Calculations on an Al–Al defect pair (Al_Si–Al_Si) in 4H-SiC (P63mc) (on the quasi-cubic site of Si and the quasi-cubic site of Si, net spin 2 μB at charge 0 and 1 μB at charge -1, in a metastable form at charge -1) with HSE06 (remark: the spin is unsure; from an extrapolated curve; such values missed their lab check) yield a relaxation energy (charge 0, from the geometry of charge -1) of 0.12 eV and a Huang Rhys factor (charge 0, from the geometry of charge -1) of 1.4.
With HISS, we obtain for a N–Se defect pair (N_Si–Se_Si) in Si (net spin 0 μB at charge +1 and 1 μB at charge 0) (remark: depends on the cell's size; such values missed their lab check) a relaxation energy (charge +1, from the geometry of charge 0) of 0.02 eV, a Huang Rhys factor (charge +1, from the geometry of charge 0) of 0.75, an effective phonon energy (charge +1, along the +1/0 configuration coordinate) of 27 meV, a relaxation energy (charge 0, from the geometry of charge +1) of 0.02 eV, a Huang Rhys factor (charge 0, from the geometry of charge +1) of 0.70 and an effective phonon energy (charge 0, along the +1/0 configuration coordinate) of 25 meV.
With HISS, we obtain for a vacancy–H defect pair (v_O–H_i) in monoclinic HfO2 (P21/c) (on the O site with 3 Hf neighbours at a mean 2.08 Å, net spin 0 μB at charge +3 and 1 μB at charge +2) (remark: one charge is never the lowest (negative U); the pair isn't bound at some charges; such values missed their lab check) a relaxation energy (charge +3, from the geometry of charge +2) of 1.36 eV, a Huang Rhys factor (charge +3, from the geometry of charge +2) of 45, an effective phonon energy (charge +3, along the +3/+2 configuration coordinate) of 26 meV, a relaxation energy (charge +2, from the geometry of charge +3) of 1.35 eV, a Huang Rhys factor (charge +2, from the geometry of charge +3) of 44 and an effective phonon energy (charge +2, along the +3/+2 configuration coordinate) of 27 meV.
Calculations on a N–vacancy defect pair (N_O–v_Ga) in β-Ga2O3 (on the Ga site with 4 O neighbours at a mean 1.84 Å and the O site with 3 Ga neighbours at a mean 1.87 Å, net spin 0 μB at charge -2 and 1 μB at charge -3) with r2SCAN (remark: one charge is never the lowest (negative U); a lower electronic state was found; the pair isn't bound at some charges; such values missed their lab check) yield a relaxation energy (charge -2, from the geometry of charge -3) of 1.49 eV.
Calculations on a Ta interstitial in GaN (net spin 0 μB at charge +3 and 1 μB at charge +2) with HISS (remark: the same atoms are lower as another defect; such values missed their lab check) yield a relaxation energy (charge +3, from the geometry of charge +2) of 0.71 eV, a Huang Rhys factor (charge +3, from the geometry of charge +2) of 31, an effective phonon energy (charge +3, along the +3/+2 configuration coordinate) of 19 meV, a relaxation energy (charge +2, from the geometry of charge +3) of 0.69 eV, a Huang Rhys factor (charge +2, from the geometry of charge +3) of 43 and an effective phonon energy (charge +2, along the +3/+2 configuration coordinate) of 13 meV.
With r2SCAN, we obtain for interstitial H next to interstitial H in β-Si3N4 (P63/m) (net spin 1 μB at charge -1 and 0 μB at charge -2, in a metastable form at charge -2) (remark: one charge is never the lowest (negative U); the pair isn't bound at some charges; from an extrapolated curve; such values missed their lab check) a relaxation energy (charge -2, from the geometry of charge -1) of 1.46 eV and a Huang Rhys factor (charge -2, from the geometry of charge -1) of 26.